Simulation summary

When Cd4HfSc3 in P4/mmm is calculated with DFT-PBEsol, the C33 is 98.45 GPa, the C44 is 67.00 GPa and the VRH Poisson's ratio is 0.323.

When Ta8Ru3Cu in P4/mmm is calculated with DFT-PBEsol, the C33 is 322.8 GPa, the C44 is 104.3 GPa and the VRH Poisson's ratio is 0.384.